Simulation summary

| Formula | Case | Theory | Remark | Result |
|---|---|---|---|---|
| the reaction SiH2OH* → SiH2* + OH* on Mo(321) | - | rev-vdW-DF2 | this method missed its lab check | transition-state energy relative to the adsorbed reactant 0.39 eV |
| reaction RuCp2* → Ru(Cp)* + (Cp)* on Ru(0001) precovered with 10.1 H per nm² | 1.59 nm² surface supercell | rev-vdW-DF2 | this method missed its lab check on clean surfaces' barriers; the search may have missed a lower arrangement of the layer; DFT didn't follow the whole path | transition-state energy relative to the adsorbed reactant 1.34 eV; transition-state level on the energy profile, with the gas-phase reactant as zero 0.46 eV |